## UCoSiC (P4/nmm)
r2SCAN results
field gradient Vzz (C): -0.60 ×10²¹ V/m²
field gradient's asymmetry (C): 0.61

## Hf3Mn2Ga6 (Pmmn)
r2SCAN results
field gradient Vzz (Mn): 4.20 ×10²¹ V/m²
field gradient's asymmetry (Mn): 0.20
quadrupole coupling size (Mn): 33.5 MHz
highest NQR line (Mn): 9.98 MHz

## Cs2LiPa2Se6 (C2/m, no. 12)
r²SCAN+rVV10 results
field gradient Vzz (Cs): -11.8 ×10²¹ V/m²
field gradient's asymmetry (Cs): 0.13
quadrupole coupling size (Cs): 0.976 MHz
highest NQR line (Cs): 0.209 MHz
field gradient Vzz (Li): 0.022 ×10²¹ V/m²
field gradient's asymmetry (Li): 0.04

## Rh2Se (Cmcm, no. 63)
r²SCAN+rVV10 results
field gradient Vzz (Se): -11.7 ×10²¹ V/m²
field gradient's asymmetry (Se): 0.24